Simulation summary

Formula & Space group & Functional & Result \\
\hline
ZrTiRe$_{4}$ & P6$_{3}$mc & DFT (PBEsol) & density of states within about 0.4 eV of the Fermi level 1.030 states/eV per atom; shear modulus (Hill average) 71.71 GPa; Young's modulus (Hill average) 197.8 GPa; highest zone-centre vibration of the computed cell 263.4 cm⁻¹; energy of mixing from ZrRe2 and TiRe2 in the P63/mmc structure 3.837 meV/atom; Poisson's ratio (Hill average) 0.379 \\
Hf3MoN4 & Pmn21 & DFT-LDA & density of states within about 0.4 eV of the Fermi level 0.384 states/eV per atom \\
TaNb$_{3}$N$_{4}$ & Pmm2 & r2SCAN meta-GGA & density of states within about 0.4 eV of the Fermi level 0.180 states/eV per atom \\
Ge$_{7}$C & P-43m & DFT (PBE) & density of states within about 0.4 eV of the Fermi level 0.131 states/eV per atom; shear modulus (Hill average) 47.11 GPa; Young's modulus (Hill average) 116.5 GPa; highest zone-centre vibration of the computed cell 477.8 cm⁻¹; energy of mixing from Ge and C in the Fd-3m structure 304.6 meV/atom; Poisson's ratio (Hill average) 0.237 \\